DFT results

| compound | space group | method | remark | density of states N(E) averaged over approximately EF ± 0.4 eV [states/eV per atom] |
|---|---|---|---|---|
| MgIn2Sb | Cm | DFT (PBEsol) | - | 0.351 |
| WHfO4 | Cmmm | DFT (PBE) | doubtful | 0.626 |